Simulation summary

| Compound | Case | Method | Remark | Result |
|---|---|---|---|---|
| amorphous indium-zinc oxide (1:2 In:Zn) | O atom (of those within 4 Å) whose 1s level changes most at an O vacancy holding one H (charge -1; with two electrons trapped on metals) | LAK on r²SCAN geometries | such values missed their lab check; a learned potential made the glass; most sites may ionize in a larger cell; some sites include a lasting rearrangement of the glass; most sites are probably less stable than at charge +1 | size of the quadrupole coupling C_Q of ¹⁷O (mean over 24 sites) 2.89 MHz; size of the quadrupole coupling C_Q of ¹⁷O (lowest of 24 sites) 1.38 MHz; size of the quadrupole coupling C_Q of ¹⁷O (highest of 24 sites) 5.01 MHz; scatter (1σ) of the size of the quadrupole coupling C_Q of ¹⁷O (over 24 sites) 1.09 MHz; size of the quadrupole coupling C_Q of ¹⁷O (mean over the 3 sites where it's bonded to 2 In and 1 Zn) 4.41 MHz; size of the quadrupole coupling C_Q of ¹⁷O (mean over the 7 sites where it's bonded to 2 In and 2 Zn) 2.43 MHz |
| amorphous multicomponent oxide with In, Ga and Zn cations in a mole ratio of 2:3:1 | O atom (of those within 4 Å) whose 1s level changes most at interstitial H (charge -1) | LAK on r²SCAN geometries | such values missed their lab check; a learned potential made the glass; some sites aren't minima in HSE06; some sites include a lasting rearrangement of the glass; most sites probably have a lower form | size of the quadrupole coupling C_Q of ¹⁷O (mean over the 11 sites where it's bonded to 1 In and 2 Ga) 4.78 MHz; size of the quadrupole coupling C_Q of ¹⁷O (mean over the 3 sites where it's bonded to 1 In, 1 Ga and 1 Zn) 4.92 MHz |
| amorphous multicomponent oxide with In, Ga and Zn cations in a mole ratio of 2:1:2 | hydroxyl's O at an O vacancy holding two H (charge +2) | HSE06 on r²SCAN geometries | such values missed their lab check; a learned potential made the glass; some sites aren't minima in HSE06; some sites include a lasting rearrangement of the glass | size of the quadrupole coupling C_Q of ¹⁷O (mean over 7 sites) 5.12 MHz; size of the quadrupole coupling C_Q of ¹⁷O (lowest of 7 sites) 3.47 MHz; size of the quadrupole coupling C_Q of ¹⁷O (highest of 7 sites) 6.57 MHz; scatter (1σ) of the size of the quadrupole coupling C_Q of ¹⁷O (over 7 sites) 1.11 MHz |
| amorphous indium-zinc oxide (2:1 In:Zn) | hydroxyl's O at two interstitial H from a split H2 (charge 0) | r²SCAN | such values missed their lab check; a learned potential made the glass | size of the quadrupole coupling C_Q of ¹⁷O (mean over 4 sites) 4.22 MHz; size of the quadrupole coupling C_Q of ¹⁷O (lowest of 4 sites) 2.58 MHz; size of the quadrupole coupling C_Q of ¹⁷O (highest of 4 sites) 5.22 MHz; scatter (1σ) of the size of the quadrupole coupling C_Q of ¹⁷O (over 4 sites) 1.19 MHz |
| amorphous indium-zinc oxide (1:1 In:Zn) | O atom (of those within 4 Å) whose 1s level changes most at interstitial H (charge -1) | LAK on r²SCAN geometries | such values missed their lab check; a learned potential made the glass; some sites may ionize in a larger cell; some sites aren't minima in HSE06; some sites include a lasting rearrangement of the glass; most sites probably have a lower form | size of the quadrupole coupling C_Q of ¹⁷O (mean over 29 sites) 3.34 MHz; size of the quadrupole coupling C_Q of ¹⁷O (lowest of 29 sites) 1.38 MHz; size of the quadrupole coupling C_Q of ¹⁷O (highest of 29 sites) 5.65 MHz; scatter (1σ) of the size of the quadrupole coupling C_Q of ¹⁷O (over 29 sites) 1.15 MHz; size of the quadrupole coupling C_Q of ¹⁷O (mean over the 4 sites where it's bonded to 2 In and 1 Zn) 4.67 MHz; size of the quadrupole coupling C_Q of ¹⁷O (mean over the 5 sites where it's bonded to 2 In and 2 Zn) 2.70 MHz |
| amorphous multicomponent oxide with In, Ga and Zn cations in a mole ratio of 1:1:2 | hydroxyl's O at interstitial H (charge -1; with two electrons trapped on metals) | HSE06 on r²SCAN geometries | such values missed their lab check; a learned potential made the glass; most sites may ionize in a larger cell; some sites aren't minima in HSE06; most sites include a lasting rearrangement of the glass; most sites are probably less stable than at charge +1 | size of the quadrupole coupling C_Q of ¹⁷O (mean over 33 sites) 5.49 MHz; size of the quadrupole coupling C_Q of ¹⁷O (lowest of 33 sites) 2.81 MHz; size of the quadrupole coupling C_Q of ¹⁷O (highest of 33 sites) 7.30 MHz; scatter (1σ) of the size of the quadrupole coupling C_Q of ¹⁷O (over 33 sites) 1.03 MHz; size of the quadrupole coupling C_Q of ¹⁷O (mean over the 3 sites where it's bonded to 1 Ga and 1 Zn) 5.92 MHz; size of the quadrupole coupling C_Q of ¹⁷O (mean over the 3 sites where it's bonded to 2 In and 1 Ga) 4.93 MHz |
| amorphous gallium-zinc oxide (1:5 Ga:Zn) | O atom (of those within 4 Å) whose 1s level changes most at an O vacancy holding one H (charge -1; with two electrons trapped on metals) | r²SCAN | such values missed their lab check; a learned potential made the glass; some sites may ionize in a larger cell; some sites aren't minima in HSE06; most sites are probably less stable than at charge +1 | size of the quadrupole coupling C_Q of ¹⁷O (mean over 25 sites) 3.10 MHz; size of the quadrupole coupling C_Q of ¹⁷O (lowest of 25 sites) 1.11 MHz; size of the quadrupole coupling C_Q of ¹⁷O (highest of 25 sites) 5.50 MHz; scatter (1σ) of the size of the quadrupole coupling C_Q of ¹⁷O (over 25 sites) 1.20 MHz; size of the quadrupole coupling C_Q of ¹⁷O (mean over the 3 sites where it's bonded to 1 Ga and 2 Zn) 4.29 MHz; size of the quadrupole coupling C_Q of ¹⁷O (mean over the 9 sites where it's bonded to 1 Ga and 3 Zn) 2.75 MHz |
| amorphous multicomponent oxide with In, Ga and Zn cations in a mole ratio of 3:1:2 | hydroxyl's O at interstitial H (charge -1; with two electrons trapped on metals) | HSE06 on r²SCAN geometries | such values missed their lab check; a learned potential made the glass; most sites may ionize in a larger cell; some sites aren't minima in HSE06; some sites include a lasting rearrangement of the glass; most sites are probably less stable than at charge +1 | size of the quadrupole coupling C_Q of ¹⁷O (mean over the 3 sites where it's bonded to 1 In, 1 Ga and 1 Zn) 5.14 MHz; size of the quadrupole coupling C_Q of ¹⁷O (mean over the 3 sites where it's bonded to 1 In and 2 Zn) 5.33 MHz |
| amorphous multicomponent oxide with In, Ga and Zn cations in a mole ratio of 2:1:3 | O atom (of those within 4 Å) whose 1s level changes most at an O vacancy (charge +2) | r²SCAN | such values missed their lab check; a learned potential made the glass; some sites include a lasting rearrangement of the glass | size of the quadrupole coupling C_Q of ¹⁷O (mean over 30 sites) 2.83 MHz; size of the quadrupole coupling C_Q of ¹⁷O (lowest of 30 sites) 1.02 MHz; size of the quadrupole coupling C_Q of ¹⁷O (highest of 30 sites) 6.19 MHz; scatter (1σ) of the size of the quadrupole coupling C_Q of ¹⁷O (over 30 sites) 1.37 MHz; size of the quadrupole coupling C_Q of ¹⁷O (mean over the 3 sites where it's bonded to 3 In and 1 Zn) 2.00 MHz; size of the quadrupole coupling C_Q of ¹⁷O (mean over the 5 sites where it's bonded to 1 In, 1 Ga and 2 Zn) 2.69 MHz |
| amorphous gallium-zinc oxide (1:2 Ga:Zn) | O atom (of those within 4 Å) whose 1s level changes most at an O vacancy (charge +2) | HSE06 on r²SCAN geometries | such values missed their lab check; a learned potential made the glass; most sites include a lasting rearrangement of the glass | size of the quadrupole coupling C_Q of ¹⁷O (mean over 31 sites) 4.10 MHz; size of the quadrupole coupling C_Q of ¹⁷O (lowest of 31 sites) 1.41 MHz; size of the quadrupole coupling C_Q of ¹⁷O (highest of 31 sites) 6.56 MHz; scatter (1σ) of the size of the quadrupole coupling C_Q of ¹⁷O (over 31 sites) 1.43 MHz; size of the quadrupole coupling C_Q of ¹⁷O (mean over the 5 sites where it's bonded to 2 Ga and 1 Zn) 5.87 MHz; size of the quadrupole coupling C_Q of ¹⁷O (mean over the 4 sites where it's bonded to 2 Ga and 2 Zn) 3.20 MHz |
| amorphous gallium-zinc oxide (1:1 Ga:Zn) | O atom (of those within 4 Å) whose 1s level changes most at an O vacancy (charge +2) | HSE06 on r²SCAN geometries | such values missed their lab check; a learned potential made the glass; most sites include a lasting rearrangement of the glass | size of the quadrupole coupling C_Q of ¹⁷O (mean over 36 sites) 4.65 MHz; size of the quadrupole coupling C_Q of ¹⁷O (lowest of 36 sites) 1.43 MHz; size of the quadrupole coupling C_Q of ¹⁷O (highest of 36 sites) 6.87 MHz; scatter (1σ) of the size of the quadrupole coupling C_Q of ¹⁷O (over 36 sites) 1.55 MHz; size of the quadrupole coupling C_Q of ¹⁷O (mean over the 12 sites where it's bonded to 2 Ga and 1 Zn) 5.73 MHz; size of the quadrupole coupling C_Q of ¹⁷O (mean over the 3 sites where it's bonded to 2 Ga and 2 Zn) 3.58 MHz |
| amorphous multicomponent oxide with In, Ga and Zn cations in a mole ratio of 5:1:6 | hydroxyl's O at interstitial H (charge -1; with two electrons trapped on metals) | r²SCAN | such values missed their lab check; a learned potential made the glass; most sites may ionize in a larger cell; some sites aren't minima in HSE06; most sites include a lasting rearrangement of the glass; most sites are probably less stable than at charge +1 | size of the quadrupole coupling C_Q of ¹⁷O (mean over the 8 sites where it's bonded to 1 In and 1 Zn) 5.92 MHz; size of the quadrupole coupling C_Q of ¹⁷O (mean over the 7 sites where it's bonded to 1 In and 2 Zn) 5.39 MHz |
| amorphous multicomponent oxide with In, Ga and Zn cations in a mole ratio of 5:1:3 | hydroxyl's O at interstitial H (charge -1; with two electrons trapped on metals) | HSE06 on r²SCAN geometries | such values missed their lab check; a learned potential made the glass; most sites may ionize in a larger cell; some sites aren't minima in HSE06; most sites include a lasting rearrangement of the glass; most sites are probably less stable than at charge +1 | size of the quadrupole coupling C_Q of ¹⁷O (mean over 26 sites) 4.81 MHz; size of the quadrupole coupling C_Q of ¹⁷O (lowest of 26 sites) 1.78 MHz; size of the quadrupole coupling C_Q of ¹⁷O (highest of 26 sites) 7.15 MHz; scatter (1σ) of the size of the quadrupole coupling C_Q of ¹⁷O (over 26 sites) 1.20 MHz; size of the quadrupole coupling C_Q of ¹⁷O (mean over the 10 sites where it's bonded to 2 In and 1 Zn) 4.57 MHz; size of the quadrupole coupling C_Q of ¹⁷O (mean over the 4 sites where it's bonded to 3 In) 4.57 MHz |
| amorphous multicomponent oxide with In, Ga and Zn cations in a mole ratio of 2:1:1 | hydroxyl's O at an O vacancy holding two H (charge +2) | LAK on r²SCAN geometries | such values missed their lab check; a learned potential made the glass; some sites include a lasting rearrangement of the glass | size of the quadrupole coupling C_Q of ¹⁷O (mean over 8 sites) 6.08 MHz; size of the quadrupole coupling C_Q of ¹⁷O (lowest of 8 sites) 4.94 MHz; size of the quadrupole coupling C_Q of ¹⁷O (highest of 8 sites) 7.03 MHz; scatter (1σ) of the size of the quadrupole coupling C_Q of ¹⁷O (over 8 sites) 0.72 MHz |
| amorphous indium-zinc oxide (1:5 In:Zn) | O atom (of those within 4 Å) whose 1s level changes most at an O vacancy (charge +2) | r²SCAN | such values missed their lab check; a learned potential made the glass; some sites aren't minima in HSE06; some sites include a lasting rearrangement of the glass | size of the quadrupole coupling C_Q of ¹⁷O (mean over 25 sites) 2.53 MHz; size of the quadrupole coupling C_Q of ¹⁷O (lowest of 25 sites) 1.28 MHz; size of the quadrupole coupling C_Q of ¹⁷O (highest of 25 sites) 5.92 MHz; scatter (1σ) of the size of the quadrupole coupling C_Q of ¹⁷O (over 25 sites) 1.08 MHz; size of the quadrupole coupling C_Q of ¹⁷O (mean over the 3 sites where it's bonded to 2 In and 2 Zn) 3.02 MHz; size of the quadrupole coupling C_Q of ¹⁷O (mean over the 11 sites where it's bonded to 1 In and 3 Zn) 2.56 MHz |
| amorphous InGaZnO4 (cooled at 3 K/ps) | O atom (of those within 4 Å) whose 1s level changes most at interstitial H (charge -1) | LAK on r²SCAN geometries | such values missed their lab check; a learned potential made the glass; most sites include a lasting rearrangement of the glass; most sites probably have a lower form | size of the quadrupole coupling C_Q of ¹⁷O (mean over 31 sites) 3.61 MHz; size of the quadrupole coupling C_Q of ¹⁷O (lowest of 31 sites) 1.86 MHz; size of the quadrupole coupling C_Q of ¹⁷O (highest of 31 sites) 5.55 MHz; scatter (1σ) of the size of the quadrupole coupling C_Q of ¹⁷O (over 31 sites) 1.05 MHz |